GGA-PBEsol run on PbSi3Ge4 in P3m1, -4.5% biaxial strain in the (0001) plane, other dimensions held finished: mean distance to the closest neighbouring atom = 2.376 Å, distance from germanium to the closest atom in its first coordination shell = 2.334 Å, maximum first-shell Ge–neighbour separation r_max = 2.661 Å
GGA-PBE run on cubic KSrHfBiO6 in F-43m, cubic, in the unit cell of KSrTiBiO6 finished: mean distance to the closest neighbouring atom = 2.201 Å, mean distance between the hafnium site and the 6 closest atoms = 2.025 Å
GGA-PBEsol run on trigonal InAlN2 in P3m1, trigonal, (0001) in-plane biaxial strain of +1.6%, no out-of-plane cell relaxation finished: mean distance to the closest neighbouring atom = 1.971 Å, distance from indium to the closest atom in its first coordination shell = 2.113 Å, maximum first-shell In–neighbour separation r_max = 2.195 Å
GGA-PBE run on monoclinic Pt3PdGeSi3 in Pm, monoclinic, (001) in-plane biaxial strain of +1.6%, no out-of-plane cell relaxation finished: mean distance to the closest neighbouring atom = 2.464 Å, distance from silicon to the closest atom in its first coordination shell = 2.431 Å, maximum first-shell Si–neighbour separation r_max = 3.012 Å